Calculations on tetragonal Ga2AlBN4 [P-42m] with PBEsol+D3 yield a transverse speed of sound in a polycrystal of 5.233 km/s and an elastic Debye temperature of 811.7 K.

With r²SCAN, we obtain for monoclinic Hf2ZrTe3H6 [Cm] a transverse speed of sound in a polycrystal of 2.728 km/s and an elastic Debye temperature of 373.4 K.

With GGA-PBEsol, we obtain for tetragonal LaCo2In2B [P4/mmm] a transverse speed of sound in a polycrystal of 2.859 km/s and an elastic Debye temperature of 369.1 K.

With HSE, we obtain for orthorhombic Hf2BC [Amm2] a transverse speed of sound in a polycrystal of 3.606 km/s and an elastic Debye temperature of 515.2 K.